Computed values

zincblende zinc selenide (space group F-43m); RPA@r2SCAN; E_form: -0.90 eV atom⁻¹; vs measured: formation enthalpy -168 kJ/mol (cubic)
BaIn2PbCl6 (space group R3); DD-RSH-CAM; calculated lowest direct band-gap energy E_dir: 4.920 eV
HgSnAsSb (space group I212121); r2SCAN; lowest q = 0 optical phonon frequency ν_opt (minus sign if imaginary): 13.41 cm⁻¹
iron monosilicide (space group Pm-3m); HSE06 (remark: doubtful); electronic density of states near the Fermi level (within about 0.2 eV): 0.040 states/eV per atom